| Crystal | Space group | Method | Net magnetic moment [μB/atom] |
|---|---|---|---|
| beta-PbO | Pbcm | rev-vdW-DF2 | 0.00 |